DFT results

Sc2SbSe (space group P-6m2) | PET-OMat-S (machine-learned potential) | energy of formation -1.2 eV/atom
CoNi3Cu2 (space group Pmn2_1) | PBEsol | energy of formation 0.1 eV/atom
Ta3V3Rh2 (space group R32) | r²SCAN | energy of formation -0.3 eV/atom
Pb4SnSSe4 (space group I4/m) | PBEsol | energy of formation -0.5 eV/atom
Cr3MoFe16Rh4 (space group P-43m) | r²SCAN (remark: doubtful) | energy of formation 0.2 eV/atom
Sc9Bi3CN2 (space group P-3m1) | HSE06 | energy of formation -1.0 eV/atom
Ca2Pt3InAl4 (space group P-4m2) | r²SCAN | energy of formation -0.9 eV/atom
In5Ga2As7 (space group R3m) | PET-OMat-S (machine-learned potential) | energy of formation -0.2 eV/atom
FeCo2Al3 (space group P4/mmm) | r²SCAN | energy of formation -0.4 eV/atom
NiPS (space group P2_1/c) | HSE06 (remark: doubtful: it includes the strain energy of another functional's geometry) | energy of formation -0.4 eV/atom
Cs3GaAs2 (space group C2/c) | PBEsol+D3(BJ) | energy of formation -0.5 eV/atom
Cs2K2CdP2 (space group R-3m) | PBEsol | energy of formation -0.3 eV/atom
CuWS4 (space group C2/c) | rev-vdW-DF2 | energy of formation -0.3 eV/atom
Nb2Co3Ag (space group Ama2) | HSE06 (remark: doubtful: it includes the strain energy of another functional's geometry) | energy of formation 0.6 eV/atom
BaMg2AgZn (space group I4mm) | PBEsol | energy of formation -0.2 eV/atom
Sb2S3 (space group P2_1/m), free-standing 2D crystal, 1-layer-thick film | SevenNet-l3i5+D3(BJ) (machine-learned potential) | energy of formation -0.2 eV/atom
Cs4Co2Se3SF2 (space group Cm) | PBEsol | energy of formation -1.2 eV/atom
Sc4CS3 (space group Cmmm) | r²SCAN | energy of formation -1.9 eV/atom
Zr3SiN (space group Cmcm) | r²SCAN+SOC | energy of formation -1.3 eV/atom
Sn5SSe4 (space group I4/mmm) | PBEsol | energy of formation -0.5 eV/atom
Ca5Ag (space group P4/mmm) | LDA (remark: doubtful: it includes the strain energy of another functional's geometry) | energy of formation -0.1 eV/atom
Zr2Sn2S7Se (space group Pm), sheet, 1 layer | vdW-DF2 | energy of formation -0.9 eV/atom
BaCaCu2Si2 (space group P-3m1) | SevenNet-l3i5 (machine-learned potential) | energy of formation -0.3 eV/atom
Y2Ga3ScN6 (space group C2) | PET-MAD-S 1.6 (machine-learned potential) | energy of formation -1.0 eV/atom
Fe4GaAl3 (space group Pmmm) | WC | energy of formation -0.2 eV/atom
Ca2AlGa7 (space group C222) | MS-PBEl (remark: doubtful: it includes the strain energy of another functional's geometry) | energy of formation -0.4 eV/atom
Au2CuSn (space group R3m) | HSE06 | energy of formation 0.0 eV/atom
Bi2TeSeS (space group C2/m) | SCAN+rVV10 (remark: doubtful: it includes the strain energy of another functional's geometry) | energy of formation -0.3 eV/atom
MgNiSi (space group P4/nmm) | HSE06 (remark: doubtful: it includes the strain energy of another functional's geometry) | energy of formation -0.4 eV/atom
L12 Fe3Ni (space group Pm-3m) | PBEsol | energy of formation 0.1 eV/atom
Pd2Cu7Al2Sn (space group Imm2) | HSE06 (remark: doubtful: it includes the strain energy of another functional's geometry) | energy of formation -0.3 eV/atom
Lu4Co2Sn5 (space group C2/m) | PBEsol | energy of formation -0.6 eV/atom